rev-vdW-DF2 predicts that the Al(acac)(CH3) adsorbate on the (110) facet of molybdenum (acac: acetylacetonate) has a shortest Al–Mo bond length between adsorbate and surface of 2.82 Å, a shortest H–Mo bond length between adsorbate and surface of 2.03 Å, a shortest C–Mo bond length between adsorbate and surface of 2.26 Å, a shortest O–Mo bond length between adsorbate and surface of 2.14 Å, an Al-C bond length of the adsorbed species of 1.96 Å and a longest C-C bond length in the adsorbate of 1.51 Å.